Ru–cyclo[CCHCHCHCHCH] fragment on RuAl(110) with a mixed Al/Ru termination by rev-vdW-DF2 (remark: an adsorbate's ring lies on the surface, and has nearly left its metal) => nearest-neighbour distance from adsorbate Ru to surface Ru 2.38 angstrom, smallest bond length between Ru of the adsorbate and Al of the surface 2.52 angstrom, smallest bond length between C of the adsorbate and Al of the surface 2.27 angstrom, smallest bond length between C of the adsorbate and Ru of the surface 2.16 angstrom, Ru-C bond length of the adsorbed species 1.96 angstrom, longest intra-adsorbate C-C bond length 1.47 angstrom
Ru(cod)(CO)3 adsorbed on Ru(0001) precovered with 7.5 O per nm², 1.59 nm² cell, cod: 1,5-cyclooctadiene by rev-vdW-DF2 (remark: a ligand is bound by another atom than usual) => nearest-neighbour distance from adsorbate Ru to surface Ru 2.84 angstrom, smallest bond length between C of the adsorbate and Ru of the surface 2.00 angstrom, smallest bond length between O of the adsorbate and Ru of the surface 2.17 angstrom, longest Ru-C bond length in the adsorbate 2.28 angstrom, longest intra-adsorbate C-C bond length 1.54 angstrom, longest Ru-O bond length in the adsorbate 2.39 angstrom